| Formula | Case | Method | Remark | Result |
|---|---|---|---|---|
| clean Cu(111) | reaction Co(CO)3(NO) → Co(CO)2(NO)* + CO* at a full inhibitor layer of butanethiol (bound by BuSH → C4H9S* + ½ H2; 6.1 per nm²), less one molecule per cell,, 1.48 nm² cell | optB88-vdW//r2SCAN+rVV10 | not checked against measurements; the inhibitors move aside, over an unknown barrier | reaction energy (from the separated reactants to the adsorbed products) 0.74 eV |
| bare TiN(100) | reaction Ru(EtCp)(NC4H4) → C11H12NRu* + H* (by C-H scission, on the surface's metal atoms; Ru(EtCp)(NC4H4) = (ethylcyclopentadienyl)(pyrrolyl)ruthenium) at a full inhibitor layer of butanethiol (bound by BuSH → C4H9S* + ½ H2; 5.6 per nm²), less one molecule per cell,, 1.78 nm² cell, gas at 10 Pa | transition-state theory on optB88-vdW//r2SCAN+rVV10 | not checked against measurements; from a constrained structure, not a true saddle; the reference layer relaxed to a lower form; with estimated vibrations | Arrhenius activation energy of the reaction from the adsorbed state (250 °C) 4.40 eV; log10 of the rate constant of the reaction from the adsorbed state in s⁻¹ (250 °C) -29.2; log10 of the reaction probability per collision (250 °C) -41.3 |
| clean Ru(10-10) | MoO2Cl2 adsorbed on a full inhibitor layer of (dimethylamino)trimethylsilane (bound by SiMe3(NMe2) → SiC5H14N* + ½ H2; 2.2 per nm²), 0.92 nm² cell | optB88-vdW//r2SCAN+rVV10 | not checked against measurements; its electronic state is in doubt; r2SCAN+rVV10's magnetism here may be an artefact | molecular adsorption energy (negative if bound) -3.46 eV |
| bare W(110) | SiH3(NSi2H6) adsorbed on a full inhibitor layer of butanethiol (bound by BuSH → C4H9S* + ½ H2; 6.1 per nm²), less one molecule per cell,, 1.48 nm² cell | r2SCAN+rVV10 | the reference layer relaxed to a lower form | shortest distance from the molecule's Si to an inhibitor's H 2.80 Å; height of the precursor's Si above the undisturbed layer's top heavy atom 2.3 Å; net Bader charge of the adsorbed molecule 0.01 e |
| amorphous SiO2 surface with an OH density of 4.1 nm⁻² | reaction O-H* + MoCl5 → O-MoCl4* + HCl at a full inhibitor layer of phenol (bound by phenol + OH* → C6H5O* + H2O; 4.1 per nm²), less one molecule per cell,, 1.45 nm² cell, gas at 10 Pa | transition-state theory on HSE06-D3(BJ)//r2SCAN+rVV10 | not checked against measurements; one patch of a glass that a learned potential made; the slab has a lower form; with estimated vibrations | log10 of the net rate per site in s⁻¹, ignoring competing reactions (250 °C) -17.1; log10 of the net rate per site in s⁻¹, ignoring competing reactions (400 °C) -13.4; log10 of the net rate per site in s⁻¹, ignoring competing reactions (550 °C) -11.0 |
| amorphous HfO2 with 6.7 OH per nm² | reaction [C6H6N]* + InMe3 → Me* + [C6H6N]InMe2 (InMe3 = trimethylindium) at a full inhibitor layer of aniline (bound by aniline + OH* → C6H6N* + H2O; 4.2 per nm²), 1.19 nm² cell | r2SCAN+rVV10 | one patch of a glass that a learned potential made | reacting In-N distance at the transition state 2.55 Å; reacting C-Hf distance at the transition state 2.32 Å; reacting In-C distance at the transition state 2.67 Å; reacting N-Hf distance at the transition state 2.54 Å |
| clean Mo(110) | AlCl3 adsorbed on a full inhibitor layer of aniline (bound by aniline → C6H6N* + ½ H2; 2.6 per nm²), 1.54 nm² cell | r2SCAN+rVV10 | - | shortest distance from the molecule's Al to an inhibitor's N 1.95 Å; height of the precursor's Al above the undisturbed layer's top heavy atom 2.0 Å; net Bader charge of the adsorbed molecule -0.02 e |
| β-phase Si3N4 (0001) facet with areal densities [Cl] = 6.0 nm⁻² and [NH] = 6.0 nm⁻² | reaction Cl* + Hf(NMe2)4 → NMe2* + HfCl(NMe2)3 (Hf(NMe2)4 = tetrakis(dimethylamido)hafnium), 1.50 nm² cell | HSE06-D3(BJ)//r2SCAN+rVV10 | r2SCAN+rVV10 missed its lab check on barriers | activation barrier (from the adsorbed state) 2.09 eV; transition-state energy (relative to the separated reactants) 1.41 eV |
| bare Co(0001) | reaction Ru(acac)3 → C15H20O6Ru* + H* (by C-H scission; Ru(acac)3 = tris(acetylacetonato)ruthenium), 1.47 nm² cell | rev-vdW-DF2//r2SCAN+rVV10 | r2SCAN+rVV10 missed its lab check on barriers; a higher saddle may lie on the way; crowded by its periodic images; the adsorbed molecule has a nearly broken bond | activation barrier (from the adsorbed state) 0.92 eV |